Calculations on Ag₂MgSc₃ [P4/mmm] with r2SCAN meta-GGA yield a colour parameter L* of 75, a CIELAB a* of 0.00, a CIELAB b* of 6 and a C* value in CIELAB color space of 6.
Calculations on IrY₂Ge₆ [Cmce] with r2SCAN meta-GGA yield a density of electronic states at εF of 0.21 per eV per atom.
Calculations on PrRh3B2 [P6/mmm] with r2SCAN meta-GGA yield a density of electronic states at εF of 0.52 per eV per atom.
Calculations on MnPO₄ [C2/c] with r2SCAN+U yield a mean Mn spin magnetic moment including the spin polarization it induces of 4 μ_B.
With r2SCAN meta-GGA, we obtain for Zn₂Ni₄Sr₃ [C2/m] a reflectivity (450 nm) of 52 %, a reflectivity (550 nm) of 54 %, a reflectivity (633 nm) of 54 % and a reflectivity (650 nm) of 54 %.
With r2SCAN shifted to the HSE06 gap, we obtain for AlIn₃F₆ [Immm] a static refractive index n(0) of 1.91, an electronic contribution to the dielectric constant of 3.67, an index of refraction n for 589 nm light of 2.01, a long-wavelength birefringence of 0.116, a Δn(589 nm) of 0.153 and a νd of 13.
With r2SCAN meta-GGA, we obtain for ReLu₂C₂ [Pnma] a position of the reflectivity dip of 490 nm and a minimum reflectance of the dip of 41 %.
Calculations on BiSnBa₂Sb [Pmmn] with r2SCAN+rVV10 yield a Fermi-level DOS including spin-orbit effects of 0.41 per eV per atom.
Calculations on CoCdF₆ [R3̄] with r2SCAN+U yield a largest sphere-integrated spin magnetic moment of 0.91 μ_B.
With r2SCAN meta-GGA, we obtain for Sr2NiH6 [Cmce] a mean Bader charge on strontium atoms of 1.50 e, a mean Bader charge on nickel atoms of 0.19 e and a mean Bader charge on hydrogen atoms of -0.53 e.
Calculations on Sr2SnS4 [P21/c] with r2SCAN+rVV10 shifted to the HSE06 gap yield a direct optical absorption onset E_onset at 1 μm⁻¹ of 3.05 eV, a calculated excess of the optical onset over the energy gap of 0.13 eV, a direct optical absorption onset E_onset at 10 μm⁻¹ of 3.63 eV, an α_direct at λ = 589 nm of 0.00 per μm and a theoretical maximum power conversion efficiency of a 0.5 μm thick solar cell from direct absorption of 4.1 %.
Calculations on AuPd₆W [P4/mmm] with r2SCAN meta-GGA yield a spectral width of the hyperbolic regime of 0.00 eV and a ⟨ε2^inter⟩ (800–2500 nm) of 53.
Calculations on AcCsO₂ [R3̄m] with r2SCAN shifted to the HSE06 gap yield a static refractive index n(0) of 1.88, an electronic contribution to the dielectric constant of 3.55, an index of refraction n for 589 nm light of 1.92, a long-wavelength birefringence of 0.045, a Δn(589 nm) of 0.050 and a νd of 35.
Calculations on AlCu₂GeTe₄ [I4̄2m] with r2SCAN+rVV10 yield a position of the reflectivity dip of 610 nm and a minimum reflectance of the dip of 27 %.
Calculations on Sc4Pd2CuZn [R-3m] with r2SCAN meta-GGA yield a spectral width of the hyperbolic regime of 0.00 eV and a ⟨ε2^inter⟩ (800–2500 nm) of 18.
Calculations on PtBiF₇ [P2₁/c] with r2SCAN shifted to the HSE06 gap yield a static refractive index n(0) of 1.78, an electronic contribution to the dielectric constant of 3.16, an index of refraction n for 589 nm light of 1.82, a long-wavelength birefringence of 0.032, a Δn(589 nm) of 0.039 and a νd of 27.
With r2SCAN+rVV10, we obtain for MgRb₂Cl₄ [I4/mmm] an absolute value of eQV_zz/h at the magnesium nucleus of 1.93 MHz and a highest zero-field quadrupole resonance frequency of the Mg nuclei of 0.579 MHz.
Calculations on TaCoIr [P63/mmc] with r2SCAN meta-GGA yield an interband imaginary permittivity ε″ at 0.5 eV of 31, an interband imaginary permittivity ε″ at 0.75 eV of 24, an interband imaginary permittivity ε″ at 1 eV of 25, an interband imaginary permittivity ε″ at 1.25 eV of 31, an interband imaginary permittivity ε″ at 1.5 eV of 24 and an interband imaginary permittivity ε″ at 2 eV of 32.
Calculations on Sn₅Ga₃ [P4/mmm] with r2SCAN meta-GGA yield a Fermi-level DOS including spin-orbit effects of 0.52 per eV per atom.
Calculations on Bi₂CdCaCs₂ [P4̄m2] with r2SCAN+rVV10 yield a me* in the ab plane of 0.10 mₑ and an electron effective mass along c of 0.24 mₑ.
Calculations on U₂YK₃O₉ [P3̄m1] with r2SCAN meta-GGA yield an EFG tensor eigenvalue Vzz for Y of -0.53 ×10²¹ V/m², an asymmetry parameter of the electric field gradient at Y of 0.00, an EFG tensor eigenvalue Vzz for U of 5.53 ×10²¹ V/m² and an asymmetry parameter of the electric field gradient at U of 0.00.
Calculations on CsTiBr3 [C2/m] with r2SCAN+U+rVV10 yield a mean Bader charge on cesium atoms of 0.87 e, a mean Bader charge on titanium atoms of 1.43 e and a mean Bader charge on bromine atoms of -0.77 e.
Calculations on IrRbCs₂Br₆ [Fm3̄m] with HSE06 hybrid DFT yield a calculated Eg^dir of 3.15 eV, a calculated fundamental gap including spin–orbit effects of 2.92 eV and a calculated direct gap Eg,dir with spin-orbit coupling included of 2.92 eV.
Calculations on SnScRbBr₆ [P312] with r2SCAN+rVV10 yield a minimum scandium–bromine bond distance d_min of 2.66 Å, a minimum tin–bromine bond distance d_min of 2.95 Å and a minimum rubidium–bromine bond distance d_min of 3.36 Å.